compound, system, functional, remark, result
"H-terminated Si(100)-(2×1), one H per dimer atom", "etch step (*Si)SiCl3 + Cl(g) → *Si• + SiCl4(g) (Cl• breaking the last Si-Si back bond; once the site has reacted with 2 HCl), 1.18 nm² cell", HSE06-D3(BJ)//r2SCAN+rVV10, this method missed its lab check on barriers; a barrierless path may exist; its electronic state is in doubt; semilocal DFT tends to lower or remove radicals' barriers; the saddle covers only a later part of the step; the saddle covers only part of the step, reverse barrier (from the adsorbed products) 1.62 eV
regular silicon-silicon bond near the interface of SiO2 on Si0.75Ge0.25(001) biaxially strained to match silicon, "1.6 Å into the Si0.75Ge0.25 from interface 1, total charge 0, reaction: Si-Si + HF → Si-F + H-Si", r2SCAN+rVV10, one path at one site in one model; the products have a lower arrangement; not checked against measurements, reverse barrier 1.62 eV; reaction energy (final less initial state) 0.31 eV
oxygen vacancy near the a-ZrO2/a-SiO2 interface, "0.3 Å into the amorphous ZrO2 from interface 1, total charge +2, reaction: H in the O vacancy + H on a nearby anion → the vacancy + H2", r²SCAN, one path at one site in one model; not checked against measurements, reverse barrier 1.63 eV
oxygen vacancy near the a-HfO2/a-In3GaZn2O8 interface, "2.9 Å into the amorphous In3GaZn2O8 from interface 1, total charge +1, reaction: H in the O vacancy → the vacancy + H on a nearby anion", HSE06, one path at one site in one model; the products have a lower arrangement; not checked against measurements, reverse barrier 0.88 eV; reaction energy (final less initial state) 0.32 eV
α-cristobalite SiO2(101) surface with a single-silanol density of 4.9 nm⁻², "reaction O-Zr(NMe2)3* + NH3 → O-Zr(NH2)(NMe2)2* + HNMe2 (co-reactant's ligand exchange; following O-H* + Zr(NMe2)4 → O-Zr(NMe2)3* + HNMe2; the grafted Zr is bonded to one O and one OH of the surface), 1.63 nm² cell", rev-vdW-DF2//r2SCAN+rVV10, r2SCAN+rVV10 missed its lab check on barriers; a barrierless path may exist; a lower path may exist; other bonds change too, reverse barrier (from the adsorbed products) 2.17 eV
oxygen vacancy near the a-HfO2/a-InGaZn4O7 interface, "6.7 Å into the amorphous InGaZn4O7 from interface 1, total charge +2, reaction: H in the O vacancy + H on a nearby anion → the vacancy + H2", r²SCAN, one path at one site in one model; an end point may not be fully relaxed; may include a change elsewhere in the stack; not checked against measurements, reverse barrier 0.37 eV
C dangling bond back-bonded to three Si atoms near the interface of SiO2 on the polar (0001) and (000-1) faces of 4H-SiC, "0.8 Å into the 4H-SiC from interface 2, the C face, (000-1), of 4H-SiC against SiO2, total charge -1, reaction: C-H + H in a bond of the channel → bare C + H2", HISS, "one path at one site in one model; the bonds that change differ from those named; an end point may not be fully relaxed; more than one step, with one saddle converged; the path dips below its end; the same calculation in HSE06 missed its lab check", reverse barrier 2.97 eV
oxygen vacancy near the a-HfO2/a-In2O3 interface, "2.6 Å into the amorphous In2O3 from interface 2, total charge 0, reaction: the O vacancy + H2 → 2 H on its cations", RPBE, one path at one site in one model; may include a change elsewhere in the stack; not checked against measurements, reverse barrier 0.89 eV